Calculated properties

According to PBE, a neutral vacant Co site in tetragonal ZrTiCoSi2 (#119) (pure-element reservoirs, 25-atom supercell) (remark: doubtful: it includes the strain energy of another functional's geometry) has an E_f of 1.65 eV.